{"compound": "monoclinic Ba5B3O9F", "space_group": "Cm", "method": "SevenNet-l3i5+D3(BJ) (machine-learned potential)", "formation energy [eV atom⁻¹]": -2.95}
{"compound": "Nb4ZrFe5", "space_group": "P4/mmm", "system": "at 6 GPa", "method": "DFT-PBEsol", "volume per atom [Å^3/atom]": 13.8}
{"compound": "CsCl-type ThBi", "method": "DFT-HSE06", "calculated band gap [eV]": 0.00}
{"compound": "Mg2NiAl", "space_group": "P63/mmc", "system": "+1.5% uniaxial strain along [1-100], other dimensions held", "method": "PET-OMat-S (machine-learned potential)", "strain energy [meV/atom]": 1.546, "uniaxial stress (tension positive) [GPa]": 1.927}